Crystal, Space group, Case, Method, Remark, Result
clean GaAs(110), -, "C atom (bonded to 2 H, C and Ga; C-C 1.53 Å, C-Ga 2.06 Å) of intact adsorbed GaEt3, coverage 0.74 per nm²", r²SCAN ΔSCF on r²SCAN+rVV10 geometries, "not checked against measurements; at best metastable, as a reacted form is lower", "core-level C 1s binding-energy shift relative to C bonded to 2 H, C and Ga in gaseous GaEt3 -1.11 eV; ΔBE_initial(C 1s) vs C bonded to 2 H, C and Ga in gas-phase GaEt3 0.94 eV; final-state (screening) part of the C 1s shift (relative to C bonded to 2 H, C and Ga in gaseous GaEt3) -2.05 eV"
"SiO2(101) (α-cristobalite, 4.9 F/nm²)", -, "etch step (*O)3SiF + H(g) → (*O)2SiF• + *OH (H• breaking the Si-O back bond, from the O side), 1.63 nm² cell", HSE06-D3(BJ)//r²SCAN+rVV10 with a ωB97M-V cluster correction, not checked against measurements, ΔE_ads prior to reaction (< 0 when bound) 0.00 eV; product energy relative to the separated reactants 1.22 eV
reaction Al(EtCp)Cl2* → AlCl2* + (EtCp)* on Al-terminated NiAl(100), -, -, optB88-vdW//rev-vdW-DF2, "the same calculation in rev-vdW-DF2 missed its lab check; an adsorbate's ring lies on the surface, and has nearly left its metal", activation energy from the adsorbed reactant 0.04 eV
zinc-blende SiGe, F-43m, "C on Si's site next to interstitial H, an ordered alloy, net spin 0 μB at charge +1 and 1 μB at charge 0", HISS, the same atoms are lower as another defect, "generalised configuration coordinate offset ΔQ between the +1 and 0 charge states 1.65 amu^½ Å; largest atom displacement on changing charge state, +1/0 0.14 Å"
gas-phase dissociation FeCpEt(CO)2⁻ → FeCp(CO)2⁻ + C2H5, -, -, ωB97M-V//ωB97X-D3(BJ), not checked against measurements; the double hybrid and the other functionals disagree, dissociation energy at 0 K 0.90 eV
the aqueous oxidation of the Si-P bond of SiH2(OH)-PH2 (a cluster model of phosphorus-doped silicon) by ClO⁻, -, "3 further explicit waters, etchant at 1 mol/L, multistep oxidation", DLPNO-CCSD(T)/CBS//B3LYP-D4 plus ωB97M-V/SMD solvation, "this method missed its lab check; only the oxidant's O transfer was searched, and its Cl transfer may be much faster", "effective activation Gibbs energy at 25 °C (maximum rise above the lowest preceding minimum, reactants included) 43.1 kJ mol⁻¹; log10 of the Eyring rate constant per bond (s⁻¹) at 25 °C and 1 M etchant 5.2"
diamond cubic Si, Fd-3m, "S on Si's site next to Zn on Si's site, charge +1, spin 1/2, about Cs symmetry, nucleus: Si with 3 Si at 2.32 to 2.36 Å and 1 Zn at 2.41 Å, with the most spin, mean of 2 alike", DD-PBE0 on HSE06 geometries, probably depends on the cell's size; the isotropic part lacks core polarization, ²⁹Si isotropic hyperfine coupling constant -40.5 MHz; anisotropic ²⁹Si hyperfine constant b (A∥ = a + 2b) -16.6 MHz
"Ir(C2H4)(acac) + CH4 → IrH(C2H4)(acac)(CH3) (gas phase, oxidative addition)", -, acac: acetylacetonate, transition-state theory with Eckart tunneling on ωB97M-V//ωB97X-D3(BJ), "this method missed its lab check on rates; in ωB97M-V at 300 °C it's limited by collisions, so only an upper bound; overstated, as the saddle lies below the reactants; may be far slower at low pressure", decadic logarithm of the fraction of reactive collisions in the infinite-pressure limit at 100 °C 0.0; decadic logarithm of the fraction of reactive collisions in the infinite-pressure limit at 200 °C 0.0; decadic logarithm of the fraction of reactive collisions in the infinite-pressure limit at 300 °C 0.0; decadic logarithm of the fraction of reactive collisions in the infinite-pressure limit at 400 °C 0.0
gold (Au), "Fm-3m, #225", "unsupported (111) film with a thickness of 1.19 nm, made, 5 atomic layers, with 6.8 F atoms/nm² adsorbed in an ordered layer on the top face, 300 K, current along [1-21]", r2SCAN, not checked against measurements, "width-normalized ballistic conductance 11.4 G₀/nm; ballistic conductance per unit cross-sectional area 0.742 ×10¹⁵ S/m²; ratio of ballistic conductance per cross-sectional area to that of the bulk 0.857; conductivity normalised by its bulk value at the same constant τ 0.719; G_bal/G_bal,clean along the same crystal direction 0.862"
OH-terminated amorphous InGaZnO4 (6.9 OH nm⁻²), -, "band of the antisymmetric deformation of CH3 bonded to C (4 modes per cell) at the reacting site before the step O-AlMe(OiPr)* + H2O → O-Al(OH)(OiPr)* + CH4 (earlier: AlMe2(OiPr) monomer binds at O-H and loses Me as CH4), 1.2 nm² cell", rev-vdW-DF2, "not checked against measurements; one small patch, and a learned potential made the glass", IR intensity per cell with the field normal to the surface 5.6 km/mol
"ZrO2:(Ca,Mo) in the polar Pca2₁ phase, on 6.25% and 6.25% of cation sites respectively", -, "stress-free, one quasi-random Zr28Ca2Mo2O64 cell, uniform polarization reversal with oxygen crossing the cation planes, through Pbcm", LDA, the same calculation in r2SCAN+rVV10 missed its lab check; real films switch at far lower fields, "intrinsic coercive field from the maximum slope of the switching path, forward 14.3 MV/cm; intrinsic Ec from the steepest slope of the path (backward) 14.4 MV/cm"
reaction Pt(Cp)* → Pt(cyclo[CCHCHCHCH])* + H* on Pt(111), -, -, rev-vdW-DF2, "this method missed its lab check; the barrier may be too low, as DFT didn't follow the whole path", activation energy from the adsorbed reactant 0.63 eV